Calculated properties

the reaction CCHCCHC* → CHCCHC* + C* on Rh(111)
functional: rev-vdW-DF2
remark: this method missed its lab check
Ea from the adsorbed reactant: 1.15 eV

the reaction SiF2N(CH3)2* → N(CH3)2* + SiF2* on Si-terminated hexagonal MoSi2(10-11)
functional: RPBE//rev-vdW-DF2
Ea from the adsorbed reactant: 0.69 eV

decomposition of chemisorbed or physisorbed CH3CH to surface-bound CH2CH and H on Al/Sc-terminated Al3Sc(111)
functional: RPBE//rev-vdW-DF2
Ea from the adsorbed reactant: 1.17 eV

the reaction Al(CH2CHCH2)(C2H5)2* → Al(C2H5)2* + CH2CHCH2* on Al/Rh-terminated RhAl(110)
functional: optB88-vdW//rev-vdW-DF2
remark: the same calculation in rev-vdW-DF2 missed its lab check
Ea from the adsorbed reactant: 0.25 eV
apparent activation barrier, referenced to the gas-phase reactant: -2.00 eV

CH3C(C)CHCC* → CH3C(C)CHC* + C* on O/Ru(0001) (O precoverage = 11.8 nm⁻²), periodic surface cell of 1.02 square nanometres
functional: optB88-vdW//rev-vdW-DF2
remark: the same calculation in rev-vdW-DF2 missed its lab check on clean surfaces' barriers
Ea from the adsorbed reactant: 1.90 eV
transition-state energy relative to the separately adsorbed products: 1.13 eV
TS energy shift, covered minus clean surface, gas-referenced: 2.96 eV

surface reaction NH(ads) → H(ads) + N(ads) on Mo(321)
functional: optB88-vdW//rev-vdW-DF2
remark: the same calculation in rev-vdW-DF2 missed its lab check
Ea from the adsorbed reactant: 1.03 eV

dissociation of adsorbed SiF3 into SiF2* and F* on Si-terminated Mo5Si3(110)
functional: RPBE//rev-vdW-DF2
Ea from the adsorbed reactant: 0.51 eV

elementary step CH3CH(CH2)NC(CH2)NC(CH3)CH3* → CH3CH(CH2)NC(CH2)N* + CH3CCH3* on NiSi(111) with mixed Ni/Si termination
functional: rev-vdW-DF2
remark: this method missed its lab check; the surface itself rearranges
Ea from the adsorbed reactant: 0.95 eV

AlFI2* -> AlFI* + I* on γ-TiAl(110) with Al termination
functional: optB88-vdW//rev-vdW-DF2
remark: the same calculation in rev-vdW-DF2 missed its lab check
Ea from the adsorbed reactant: 0.16 eV
apparent activation barrier, referenced to the gas-phase reactant: -2.19 eV

splitting of CHCHO* into co-products HCO* and CH* on the (111) face of copper
functional: RPBE//rev-vdW-DF2
Ea from the adsorbed reactant: 1.92 eV

surface reaction HF(ads) → F(ads) + H(ads) on Si-terminated Mo3Si(110)
functional: RPBE//rev-vdW-DF2
Ea from the adsorbed reactant: 0.49 eV
apparent activation barrier, referenced to the gas-phase reactant: 0.48 eV

surface reaction SiIN(C(CH3)(NCH3))(CH3)(ads) → SiN(C(CH3)(NCH3))(CH3)(ads) + I(ads) on IrSi(011) with Si termination (lattice parameters b < a < c)
functional: optB88-vdW//rev-vdW-DF2
remark: the same calculation in rev-vdW-DF2 missed its lab check
Ea from the adsorbed reactant: 0.41 eV